[PBEsol] B2 TiBe: shear modulus = 80 GPa, tensile modulus = 199 GPa
[r2SCAN+rVV10] PN9S (P21/c, #14): K_0 = 10 GPa
[r2SCAN, against HSE06's band edges] beryllium diphosphide (BeP2) (C2/c, #15), manganese at the phosphorus position: donor ionization energy = 0.90 eV, min(E_T − E_V, E_C − E_T) for the deepest defect level = 0.65 eV
[PBEsol] Ta11RuSi24 (C2, #5): calculated density = 9.01 g/cm^3, signed distance to the hull of all other phases (positive above) = 19 meV per atom, D(E_F) = 0.25 per eV per atom
[a search for surface states (r2SCAN+rVV10)] Ag2MgSnSeS3 (Cm, #8) (remark: a learned potential puts a cut that couldn't be used 0.16 J/m² lower): calculated extent of unoccupied surface states into the band gap = 0.00 eV, calculated intrusion of filled surface bands into the bulk gap = 0.10 eV, calculated part of the energy gap E_g taken up by surface states = 0.10 eV
[r²SCAN] AgCuZnSnTe4 (I-4): calculated density = 5.92 g/cm^3, signed distance to the hull of all other phases (positive above) = 10 meV per atom, cohesion energy = 2.83 eV atom⁻¹
[HSE06] K3SiS3 (C2/m, #12): calculated lowest direct bandgap = 4.15 eV
[r²SCAN] Sr23Hf4VO32 (Cmmm, #65), (001)-oriented surface: surface energy = 0.65 J m⁻²